the MnO (112) surface (space group I-4m2) was studied in r²SCAN+U, where its surface energy equals 1.12 J/m².

The (100) surface of CuNi3O6 (space group Cmmm) was studied in r2SCAN meta-GGA, where its surface energy equals 1.48 J/m².

the CsCu2F6 (213) surface (space group I4_1/amd) was studied in r²SCAN+rVV10, where its surface energy equals 0.67 J/m².

The (01-13) surface of MgZnSnSb2Te (space group P3m1) was studied in r²SCAN+rVV10, where its surface energy equals 0.55 J/m².

Within DFT (PBEsol), the CrSi2 (103) surface (space group I4/mmm) (spin polarization neglected) is found to have a surface energy of 2.57 J/m².

Within r2SCAN meta-GGA, the CaCuN (001) surface (space group P4_2/mmc) (remark: may be polar) is found to have a surface energy of 1.88 J/m².

Within r²SCAN+rVV10, the (001) surface of Cu2GeSb2S6 (space group Cm) is found to have a surface energy of 0.40 J/m².

Within r2SCAN meta-GGA, the Li2O (11-24) surface (space group P6_3/mmc) (remark: perhaps lowered by a distortion) is found to have a surface energy of 0.24 J/m².